DFT results

gas-phase protolysis Al(CH3CH(CH3)O)(CH3)2 + CH3C(O)OH → Al(CH3CH(CH3)O)(CH3C(O)O)(CH3) + CH4 by transition-state theory with Eckart tunneling on PW6B95-D3(BJ)//ωB97X-D3(BJ) (remark: the same calculation in ωB97M-V missed its lab check on rates; overstated, as the saddle lies below the reactants) -> log10 of the rate constant in cm³ molecule⁻¹ s⁻¹ (100 °C, high-pressure limit) -9.5, log10 of the rate constant in cm³ molecule⁻¹ s⁻¹ (200 °C, high-pressure limit) -9.5, log10 of the rate constant in cm³ molecule⁻¹ s⁻¹ (300 °C, high-pressure limit) -10.2, log10 of the rate constant in cm³ molecule⁻¹ s⁻¹ (400 °C, high-pressure limit) -11.0
buckled-dimer Si0.5Ge0.5(100)p(2×2) surface without adsorbates, surface Ge atom (bonded to 3 Si, and to Hf of the adsorbate; 0.3 Å below the adsorbate-free surface's top heavy atom) beside intact adsorbed Hf(NMe2)4, adsorbate coverage of 0.82 per nm² by r2SCAN on r2SCAN+rVV10 geometries (remark: one random arrangement of the alloy; a bond of the surface opens) -> Bader charge of Ge (ground state) -0.51 e, Bader charge of Ge (with the core hole, counting its charge) -0.97 e